Simulation summary

When TiCl4 adsorbed on a full inhibitor layer of acetic acid (bound by AcOH + OH* → C2H3O2* + H2O; 3.4 per nm²) on amorphous SiO2 film surface with an areal OH density of 4.1/nm² (cell footprint 1.45 nm²) is calculated with HSE06-D3(BJ)//r2SCAN+rVV10 (remark: not checked against measurements; one patch of a glass that a learned potential made; the slab has a lower form), the molecular adsorption energy (negative if bound) is -0.87 eV.
When the elementary step SiCl3CH3* + * → SiCl2CH3* + Cl* on NiSi2(111) with Si termination is calculated with rev-vdW-DF2 (remark: this method missed its lab check), the activation barrier from the adsorbed reactant is 0.65 eV and the energy of the transition state relative to the gas-phase reactant is 0.24 eV.
When the reaction B-O + HCl → B-Cl + H-O of one molecule with one B-O bond in borophosphosilicate glass with three B and two P to 14 Si (modelled as Si28B6P4O75) (at one 1.35 Å bond picked as typical, with the attacked B bonded to 3 O, and the leaving O to 1 B and 1 Si at an angle of 142° to the bond) is calculated with PBE0-D3(BJ) on r2SCAN+rVV10 geometries (remark: barely checked against measurements; the glass is a bond-switching model; probably about 0.2 eV too low, to judge by coupled cluster on molecules; the highest of 2 saddles), the transition-state energy (relative to the free gas and the empty glass) is 1.53 eV and the activation barrier (from the molecule's lowest state beside the bond) is 1.67 eV.
When vacancy-mediated migration of W in divanadium nitride (V2N) (space group P-31m) (on the V sublattice, in a pair with one V vacancy) is calculated with PBEsol on r2SCAN geometries (remark: the same calculation in r2SCAN missed its lab check; a lower path may be missing), the activation energy of diffusion at a fixed vacancy concentration is 3.16 eV.
When the ligand transfer Cl* + HCOOH → HCOO* + HCl, which hands HCOO to a top Co atom (originally bonded to 5 Cl) on CoCl2 (10-14) surface (simulation cell with a 1.49 nm² cross-section parallel to the surface) is calculated with HSE06-D3(BJ)//r2SCAN+rVV10 (remark: r2SCAN+rVV10 missed its lab check on barriers), the activation barrier (from the adsorbed state) is 1.07 eV, the transition-state energy (relative to the separated reactants) is 0.25 eV, the reverse barrier (from the adsorbed products) is 0.06 eV and the overall barrier (largest rise from any state to a later one, desorption included) is 1.29 eV.
We ran r2SCAN+rVV10 on an adatom of Hf on free-standing monolayer 2H-MoTe2 (remark: such values missed their lab check) and found that its transition level above valence band (+2/+1) is -0.44 eV, its transition level below conduction band (+2/+1) is 1.61 eV and its transition level relative to the vacuum level (+2/+1) is -5.51 eV.
We ran harmonic transition-state theory on r2SCAN+rVV10//rev-vdW-DF2 on the decomposition of adsorbed Ta(CH3CH(CH2)CH3)F4 into adsorbed TaF4 and adsorbed CH3CH(CH2)CH3 on the Al-terminated (110) surface of Al3Ta (remark: the same calculation in rev-vdW-DF2 missed its lab check on barriers; the barrier may be too low, as DFT didn't follow the whole path) and found that its log10 of the forward rate constant in s⁻¹ (200 °C) is 5.7, its log10 of the forward rate constant in s⁻¹ (300 °C) is 7.0, its log10 of the forward rate constant in s⁻¹ (400 °C) is 7.9 and its log10 of the backward rate constant in s⁻¹ (300 °C, per site at unit coverages) is 5.9.
We ran vdW-DF-cx on the bcc Mo(110) / one sheet of 2H-MoS2 / bcc Mo(110) junction (ordered from the bottom up, 6:5:6 surface-cell coincidence, maximum strain 1.5%, close-packed rows of each crystal rotated from the preceding one's by 19° then 19°, zigzag rows for the 2D layer) (remark: the same calculation in r2SCAN missed its lab check; an idealized interface) and found that its work of adhesion (between the 2H-MoS2 and the upper Mo) is 1.97 J/m².